Within SevenNet-0 (machine-learned potential), a neutral Co_{Ru} center (site 1 of 4) in Ru7CoAl8 (Cmmm) (32-atom cell, from the pure elements) is found to have an E_f of 0.2 eV.
The (101) surface of V2MoRu3 (P4/mmm) (11.1 Å film) was studied in SOGGA, where its near-Fermi-level density of states (DOS, window half-width ≈ 0.2 eV) equals 0.791 states/eV per atom, its spin polarization near the Fermi level equals 13.55 % and its highest spin moment of any atom equals 1.304 μ_B.
The (101) surface of Mg5Pt3 (I4/mcm) (11.7 Å film) was studied in r2SCAN, where its computed band-gap energy equals 0.0 eV.
Within AM05, Fe substituting for Co (site 3 of 5) in Ir2Rh3Co5 (P3m1) (6.67% Fe) is found to have a near-Fermi-level density of states (DOS, window half-width ≈ 0.4 eV) of 1.255 states/eV per atom, a spin polarization near the Fermi level of -9.07 %, a M_tot per cell of 26.23 μ_B and a highest spin moment of any atom of 2.550 μ_B.
ScIn4GaN6 (P3) was studied in HSEsol, where its computed widest band gap in the vicinity of the Fermi level equals 1.854 eV and its computed gap between the highest occupied and lowest unoccupied levels equals 1.854 eV.
Within r2SCAN+D3(BJ)-ATM, a neutral Mg-on-Ru antisite in MgRu2Ge2 (P4/mbm) (30-atom cell, from the pure elements) is found to have an E_f of 1.1 eV.
Within OFR2, Cs substituting for Ba in K2BaBiH (P2/m) (1 in 6) (remark: doubtful: it includes the strain energy of another functional's geometry) is found to have an energy of substitution of 1.1 eV.
A sheet of GaSF (Pnnm) (4 layers) was studied in HSE06+D3, where its computed smallest direct gap equals 4.779 eV.
Within MACE-MPA-0 (machine-learned potential), the (11-20) surface of BaLaZn2Si2 (P-3m1) (8.5 Å film) is found to have a surface energy γ of 0.9 J m⁻².
A neutral La vacancy (next to 2 P, 3 S and 1 Si) in La6SiP2S3 (C2/m) (36-atom cell) was studied in HSE06 (remark: doubtful), where its near-Fermi-level density of states (DOS, window half-width ≈ 0.4 eV) equals 0.196 states/eV per atom.
A neutral Sb vacancy (4-fold site) in CaNiSb2 (P4/nmm) (32-atom cell) was studied in HSE06, where its near-Fermi-level density of states (DOS, window half-width ≈ 0.4 eV) equals 0.391 states/eV per atom.
Within PBEsol+D3, NaLuPo2 (R-3m) (remark: doubtful: it includes the strain energy of another functional's geometry) is found to have an E_f of -1.0 eV per atom.
Within r2SCAN, TeSO4(010) (Ima2) (12.3 Å film) is found to have an electron affinity of 4.3 eV.
A neutral H_{i} center in MgCrPd6 (P4/mmm) (32-atom cell, from the pure elements) was studied in optPBE-vdW (remark: doubtful: it includes the strain energy of another functional's geometry), where its E_f equals 0.1 eV.
A neutral N vacancy in GaAl4NAs4 (Cm) (50-atom cell) was studied in r2SCAN+D3(BJ)-ATM, where its M_tot per cell equals 1 μ_B and its highest spin moment of any atom equals 0.053 μ_B.
RbScHgBr6(11-20) (P312) (3.5 Å film) was studied in PBEsol, where its electron affinity equals 3.7 eV.